Crystal	Symmetry	System	Functional	Result
Y2HfTiO7	#8	-0.5% isotropic strain within the (100) plane	PET-OMAD-S (machine-learned potential)	energy difference ΔE with respect to the unstrained lattice 0.289 meV/atom; half-trace of the in-plane stress tensor (compression negative) -0.583 GPa
rhombohedral iron trifluoride	#167	under +1.12% shear between [11-20] and [1-100]	GGA-PBEsol	magnetic moment 0.0 μB/atom
GaAlN2	#156	-	PBE+rVV10L	computed smallest direct gap 2.700 eV
CuSbPCl	#156	-	LDA	computed E_gap 0.4 eV
Cd3ZnS2Se2	#6	-	GGA-PBEsol	electron effective mass m* 0.09 m₀
Hf2ZrTi2N5	Imm2	+1.6% biaxial strain in the (100) plane	MACE-MPA-0 (machine-learned potential)	energy difference ΔE with respect to the unstrained lattice 7.987 meV/atom; half-trace of the in-plane stress tensor (compression negative) 7.082 GPa
CdMnTe2	#8	(001)-plane biaxial strain: +1.5%, cell clamped out of plane	mBJ	largest local magnetic moment (spin contribution) 4.350 μ_B
GaAl4P5	#44	-	GGA-PBEsol	formation enthalpy -0.5 eV per atom
HgZnS2	#164	-	rev-vdW-DF2	ρ 5.947 g/cm^3; mean NN distance 2.440 angstrom; lattice constant a 4.162 angstrom; lattice constant c 12.29 angstrom; mean distance d_avg of the 4 nearest atoms from the S site 2.536 angstrom
NiZn2Te3	#44	-	GGA-PBE	formation enthalpy -0.3 eV per atom
Sn2CTe2	I4/mmm	-	rev-vdW-DF2	formation enthalpy 0.6 eV per atom
CaPb2PSb	#156	constrained to the CaCd2PSb lattice	GGA-PBE	mean density of states in a window of roughly ±0.2 eV centred on EF 0.353 states/eV per atom